DFT results

| compound | symmetry | system | theory | remark | result |
|---|---|---|---|---|---|
| diamond cubic Si | - | Ag_Si, net charge +1 per defect, number density 1 x 10^20/cm^3, scattering by free charge carriers excluded | PBEsol (partly with r2SCAN force constants) + T-matrix and Boltzmann transport | the same calculation in r2SCAN missed its lab check on dopants that give free carriers; may not be converged in the phonon mesh; rough, as its electronic state depends on the k-points; the force constants are rough; sensitive to a small gap between the defect's levels | κ_lat at 300 K with boundary scattering (L = 20 nm) 10.1 W/m·K; κ_lat at 300 K with boundary scattering (L = 100 nm) 16.0 W/m·K; κ_lat at 300 K with boundary scattering (L = 1000 nm) 20.6 W/m·K |
| GaInZnO4 | R3m | O vacancy, ordered configuration, O site (1 Zn, 3 In neighbors), charge state q = 0, n_def = 1 × 10²⁰ cm⁻³ | r2SCAN + T-matrix and Boltzmann transport | this method missed its lab check; the real, disordered material conducts heat much less well; a lower structure may have been missed; this charge state may not be the stable one | κ_lat perpendicular to c at 300 K 18.9 W/m·K; lattice contribution to the thermal conductivity in the c direction at 300 K 14.1 W/m·K |